Computed values

crystal; space group; system; functional; remark; result
CsPdSi; #129; (001) surface plane; r²SCAN+rVV10; -; workfunction 1.92 eV
Li₃P; #225; (111) surface plane, another cut; r²SCAN+rVV10; may be polar; specific surface energy 1.14 J/m2
Tl PKA in GaAs (ε = −0.25%); -; -; VASP (LDA); -; "atomic displacement threshold energy (E_d) 12.2 eV; e-beam energy at the onset of atomic displacement 680 keV; formation energy of the Frenkel defect 5.05 eV; pair relaxation volume -3.63 Å3"
Na₄Lu₃ScO₈; #5; -; DFT-HSE06; -; calculated direct gap E_g^dir 5.90 eV
LiInGeO₄; #62; -; r²SCAN+rVV10; -; average volume per atom 11.5 Å3/atom
LaLuO3; R3c; (11-20) surface; DFT-r2SCAN; perhaps lowered by a distortion; specific surface energy 1.12 J/m2
Ca₃Ag₂Si₄; #189; (112̄1) surface plane; DFT-r2SCAN; -; specific surface energy 0.90 J/m2
30 nm P-doped Ge (2×10¹⁹ cm⁻³) on Ga-doped Ge (1×10¹⁷ cm⁻³), annealed at 550 °C for 4000 s; -; -; r²SCAN solubilities by mass action, with pair-diffusion equations; -; active doping level at the surface 1.58 10¹⁹ cm⁻³
CaLaRh₂Ge₂; #129; -; DFT-r2SCAN; -; "calculated density 7.00 g/cm3; signed distance to the hull of all other phases (positive above) 55 meV/atom; cohesive energy per atom 4.97 eV per atom; electronic DOS g(E_F) 0.42 per eV per atom"
Ac₂PoO₂; #139; -; r²SCAN+rVV10; -; ΔE_f -3.22 eV per atom
Li₂EuTe₂; #164; face: (0 0 1); PET-OMat, on slabs that it relaxed and DFT didn't; -; "average surface energy of the equilibrium crystal shape from slabs relaxed only with a machine-learning potential 0.24 J/m2; area fraction of the dominant facet family in the Wulff shape (slabs relaxed by MLIP only) 79 %; equilibrium morphology flatness (slabs optimized with a machine-learning force field alone) 1.18; equilibrium crystal shape (ECS) elongation from MLIP-only slab relaxations 1; ECS sphericity from surface slabs optimised with an ML potential alone 0.84; fraction of the equilibrium crystal shape covered by {001} facets, from slabs relaxed only with a machine-learned potential 21 %"
Ba₂Cu₃TaO₆; #193; -; DFT-HSE06; -; calculated band gap E_g 3.07 eV